First-principles data

Al2PtNi (space group #123) (+3% shear strain between [100] and [001]) was studied in LDA, where its theoretical VBM–CBM gap equals 0.00 eV.

Within r2SCAN, TaCo2Al5 (space group I4/mmm) (at 1.5 GPa) is found to have a theoretical VBM–CBM gap of 0.00 eV.

Within TPSS, Pb3S2Te (space group #164) (P-3m1 order with 17% unlike pairs) is found to have a theoretical VBM–CBM gap of 0.45 eV.

Al2Ga2ZnMgO8 (space group #44) (-1% biaxial strain in the (001) plane) was studied in evGW0@r2SCAN, where its theoretical VBM–CBM gap equals 6.43 eV.

CSe2 (space group P42/mnm) (at 3 GPa) was studied in HSE06, where its theoretical VBM–CBM gap equals 1.96 eV.

Within HSE06, LaFeSi (space group P4/nmm) (+3% biaxial strain in the (100) plane, other dimensions held) is found to have a theoretical VBM–CBM gap of 0.00 eV.

FePbGe (space group Ima2) (on the lattice of FeSnPb) was studied in r2SCAN, where its theoretical VBM–CBM gap equals 0.00 eV.

AuCl3 (gold(III) chloride) (space group #14) was studied in evGW0@r2SCAN, where its theoretical VBM–CBM gap equals 4.05 eV.

Within PBEsol, BaSr3Cd4Bi4S2 (space group Amm2) (at 3 GPa) is found to have a theoretical VBM–CBM gap of 0.00 eV.

Within DD-r2SCANH, AgAuC4N4 (space group #13) is found to have a theoretical VBM–CBM gap of 5.33 eV.

Within HSE06+D3, C7H9N (space group C2/c) is found to have a theoretical VBM–CBM gap of 4.88 eV.

Within HSE06, InScPt2Ga2 (space group P-3m1) (at 2.5 GPa) is found to have a theoretical VBM–CBM gap of 0.00 eV.

SnNi6Cr (space group #123) (+2% uniaxial strain along [001], other dimensions held) was studied in PBEsol+DMFT, where its theoretical VBM–CBM gap equals 0.00 eV.

HgCdSeTe (space group Pmm2) (Pmm2 order with 67% unlike pairs) was studied in HSE06, where its theoretical VBM–CBM gap equals 0.52 eV.

Experiment gives TaBaNO2 (perovskite, Pm-3m) an optical gap of 1.9 eV (powder, from absorption onset wavelength, diffuse reflectance). Within LDA, TaBaNO2 (space group #123) (remark: doubtful: the gap is so narrow that the bands may be crossed or inverted) is found to have a theoretical VBM–CBM gap of 0.11 eV.

Mg3CdBe3S7 (space group #160) was studied in HSE06, where its theoretical VBM–CBM gap equals 3.35 eV.